Calculated properties

Experiment gives bulk BaBi2O6 (PbSb2O6 type, P-31m) a band gap of 1.93 eV. We ran HSE06 hybrid DFT on a (10-11) slab of trigonal BaBi₂O₆ (P-31m) (11.1 Å thick film) and found that its calculated band gap Eg is 2.76 eV.
We ran DFT (PBEsol) on a (001) thin film of ScVSb (thickness t ≈ 13 Å (ordered-cell indices)) and found that its calculated band gap Eg is 0.00 eV.
We ran HISS on a (11-20) slab of rhombohedral SrCaNiZn (R3m) (6.3 Å thick film) and found that its calculated band gap Eg is 0.00 eV.
When a (110) thin film of Ru₃PtGeSi₃ (≈11 Å thick, Si → Pb substitution at the outermost Si sites) is calculated with HISS, the calculated band gap Eg is 0.00 eV.
We ran HSE06 hybrid DFT on a (001) film of MgRhZn (about 14 Å thick (on the ordered crystal's own axes)) and found that its calculated band gap Eg is 0.00 eV.
We ran HISS+SOC on the (001) surface of Y3Au4Ga2 (C2/m) (7.7 Å film) and found that its calculated band gap Eg is 0.00 eV.
In experiments on bulk CeCu2In (cubic Heusler type, Fm-3m), the band gap is 0 eV (a metal, no gap). When a (110) slab of L21 CeCu₂In (4.7 Å thick film) is calculated with LDA+SOC, the calculated band gap Eg is 0.00 eV.
When a (11-20) slab of hexagonal CdSnS₂ (P6₃mc) (4.0 Å thick film) is calculated with HSE06 hybrid DFT, the calculated band gap Eg is 2.66 eV.
We ran DFT (PBEsol) on hexagonal ZrCoHg (P-62m) and found that its calculated band gap Eg is 0.00 eV.
When a (11-20) slab of trigonal Zn₃S₂Te (P3m1) (7.9 Å thick film) is calculated with HISS, the calculated band gap Eg is 3.17 eV.
When a (10-10) slab of hexagonal Mg₃La₃PdIn₂ (P-62m) (13.2 Å thick film) is calculated with r2SCAN meta-GGA, the calculated band gap Eg is 0.00 eV.
We ran optB88-vdW on monoclinic ordered Bi₃Sb₂Se₀.₅S₀.₅ (C2/m) and found that its calculated band gap Eg is 0.00 eV.